DFT results

At the SevenNet-0 (machine-learned potential) level, Sc2PdZn (space group Immm) shows an average volume per atom of 18.6 Å3/atom.
According to r2SCAN+rVV10, Sn₃TeSe₅ (space group R3) (-0.75% biaxial strain in the (0001) plane) has an average volume per atom of 27.2 Å3/atom.